formula & space group & case & functional & remark & substitution energy [eV] \\
\hline
rhombohedral Zr$_{2}$Hf$_{2}$C$_{3}$N & R-3m & Pb substitutional on Hf, 1 in 8 & r2SCAN meta-GGA & - & 7.76 \\
pyrite-type HAlO$_{2}$ & - & N substitutional on O, 1 in 16 & r2SCAN+rVV10 & doubtful: it includes the strain energy of another functional's geometry & 5.35 \\